First-principles data

crystal  case  theory  remark  shortest adsorbate–surface N–Ti distance [Å]
atomic N adsorbed on TiN(111), with a full layer of O in the places of the next N, and H on one O in three  coverage of 1.08 × 10¹⁴ cm⁻²  vdW-DF2  an idealized termination; a bond of the surface opens  1.89